DFT results

1. CH2N adsorbed on Al-terminated θ-CuAl2(001): rev-vdW-DF2 shortest bond from adsorbate C to surface Al 2.05 Å, shortest bond from adsorbate N to surface Al 1.85 Å, C-H bond length within the adsorbate 1.10 Å, C-N bond length within the adsorbate 1.47 Å
2. transition state of fluorine in-diffusion at the (111) surface of rhodium, 1.8 F atoms/nm², between its most stable site on the surface and that 2.15 to 4.3 Å deep: rev-vdW-DF2 (remark: the saddle leads to a state with a displaced host atom) vibrational frequency of F in the fixed host (lower of two modes across the path) 366 cm⁻¹, vibrational frequency of F in the fixed host (higher of two modes across the path) 532 cm⁻¹
3. O₃ on an unsupported h-BN monolayer, coverage 0.74 per nm², intact: r²SCAN+rVV10 (remark: not checked against measurements) adsorption energy (negative if bound) -0.26 eV
4. wurtzite AlN (0001) slab model (space group P63mc, 6 cation layers, no substrate), 2×2 cell, with 3 × (F⁻ added on the positive face and H⁺ added on the negative face) per 33 Å² cell: r²SCAN+rVV10 (remark: not checked against measurements) surface stress along the cell's 6.20 Å edge (positive if tensile) 2.01 N/m, surface stress perpendicular to the cell's 6.20 Å edge (positive if tensile) 0.29 N/m, magnitude of the shear surface stress along the cell's 6.20 Å edge 0.01 N/m
5. C [Fd-3m], in shear on (110) along [001], other stresses relaxed: r²SCAN strain normal to the plane (at 1.4% shear strain) 0.0 %, strain normal to the plane (at 3.5% shear strain) 0.1 %, strain normal to the plane (at 7% shear strain) 0.3 %, strain normal to the plane (at 10.5% shear strain) 0.8 %, strain normal to the plane (at 14% shear strain) 1.4 %, strain normal to the plane (at 17.5% shear strain) 2.5 %
6. SnClI₂⁺ formation from gas-phase SnClI₃ (e⁻ + SnClI₃ → SnClI₂⁺ + I + 2e⁻): r²SCAN-D4//ωB97X-D3(BJ) (remark: not checked against measurements) thermochemical threshold energy at 0 K 10.26 eV
7. MoOCl4 adsorbed on amorphous SiO2 with 4.1 F per nm², coverage 0.69 per nm², reacted: split into MoOCl3 (on O) and Cl (on Si), 1 Mo-Cl bond opened: r²SCAN+rVV10 (remark: not checked against measurements; one small patch, and a learned potential made the glass; the surface is metastable, as it has a lower form; other products may be lower) reactive adsorption energy from the gas (negative if exothermic) -0.93 eV
8. NiAl [No. 221], freestanding 1.82 nm thick membrane with (110) surface orientation, made, 9 atomic layers, with 8.6 O atoms/nm² adsorbed in an ordered layer on the top face, 300 K, current along [001]: RPBE on rescaled r²SCAN geometries (remark: not checked against measurements) ballistic conductance per width 19.4 G₀/nm, ballistic conductance per cross-sectional area 0.811 ×10¹⁵ S/m², ratio to the bulk's ballistic conductance per area 0.840, ratio to the bulk's conductivity (at the same constant relaxation time) 0.628, ratio to the clean film's ballistic conductance (along the same crystal direction) 0.836